[DD-PBE0 on HSE06 geometries] rutile SnO2 (P4_2/mnm), Nb–Zn defect pair (Nb_Sn–Zn_Sn), charge 0, spin 1/2, about Cs symmetry, nucleus: Sn with 6 O at 2.01 to 2.14 Å, 2.14 Å from the atom with the most spin (remark: the isotropic part lacks core polarization): isotropic ¹¹⁹Sn hyperfine coupling constant A_iso = 139 MHz, axial component b of the tin-119 hyperfine tensor (A∥ = A_iso + 2b) = 5.41 MHz